Q: What does RPBE//r2SCAN+rVV10 give for the reaction Si-H* + Sb(OEt)3 → Si-Sb(OEt)2* + EtOH (ligand exchange on a hydrogen-ended surface) on H-terminated Si(100)-(2×1) with one H per dimer atom (1.18 nm² slab cell) (remark: not checked against measurements)?
A: The E_a from the adsorbed state is 0.89 eV, the ΔE‡ measured from the infinitely separated reactants is 1.43 eV and the reverse barrier height with respect to the products in their adsorbed state is 0.22 eV.

Task: estimate the r2SCAN molecular dynamics result for a recoiling O atom in InGaZnO4 (layered, Ga/Zn-ordered structure, axes b < a < c, bonded to 2 Ga and 2 Zn, 182-atom cell at 0 K, kicked about 3° off [-100], 58° from pointing at a bonded neighbour, on a line that passes 0.5 Å from the Ga atom 3.9 Å ahead, one trajectory after a recoil of 24.8 eV) (remark: may be off, as a trajectory didn't conserve energy well).
Answer: recoil atom displacement after 2.6 fs 0.45 angstrom, recoil atom displacement after 3.91 fs 0.66 angstrom, recoil atom displacement after 5.92 fs 0.99 angstrom, recoil atom displacement after 8.7 fs 1.42 angstrom, recoil atom displacement after 12.31 fs 1.97 angstrom and recoil atom displacement after 18.63 fs 2.74 angstrom

Task: estimate the r2SCAN meta-GGA result for interstitial H near the interface of amorphous Al2O3 on amorphous Si3N4 (4.6 Å into the amorphous Al2O3 from interface 1, bonded to 1 O at charge +1, bonded to 1 Al at charge -1) (remark: one site in one model; one charge is only metastable; the H stays a proton, with its electrons on the stack's own atoms; the same calculation in HSE06 missed its lab check).
Answer: (0/-1) charge transition level above the a-Si3N4 VBM -0.91 eV

Task: estimate the PBE0-D3(BJ)//ωB97X-D3(BJ) result for the oxidative addition Ru(CO)3(g) + HF(g) → RuHF(CO)3(g) (remark: the same calculation in ωB97M-V missed its lab check on activation energies).
Answer: enthalpy barrier at 298 K with respect to the free reactants on the singlet potential energy surface -11.5 kJ mol⁻¹

Q: What does PBEsol on rescaled r2SCAN geometries give for the C-Cl pair (interstitial C and Cl on Mo's site) in Mo [Im-3m] (108-site supercell, pair distance 2.39 Å, no shared host neighbors, C coordinated to 5 Mo) (remark: not checked against measurements; the interaction reaches far, so further shells and periodic images may matter)?
A: The binding energy (positive for attraction) is 0.855 eV.

Q: What does rev-vdW-DF2 give for the Ta(CH3)3Cl2 adsorbate on the Si termination of TaSi2(10-12) with an existing N(CH3)2 adlayer (3.9 N(CH3)2 nm⁻²) (simulation cell of 1.53 nm² in the surface plane) (remark: this method missed its lab check on clean surfaces)?
A: The adsorption energy E_ads (negative = bound) is -0.48 eV.

Q: What does r2SCAN meta-GGA give for the N_O defect near the Al2O3-on-GaN(0001) interface (4.7 Å inside the a-Al2O3 layer, measured from interface 1 with the Ga-face (0001) of GaN, site bonded to 3 Al atoms) (remark: one site in one model; one charge is only metastable; the glass itself may hold the carrier; the same calculation in HSE06 missed its lab check)?
A: The energy of the +1/0 transition level relative to the valence-band edge of GaN is -0.53 eV.

Q: What does ωB97M-V//PBE0-D3(BJ) give for the gas-phase reaction CH2CCHCHCHCCH → CH2CCHCCCCH + H2 (remark: not checked against measurements)?
A: The ΔH_298K of reaction is 185.1 kJ mol⁻¹.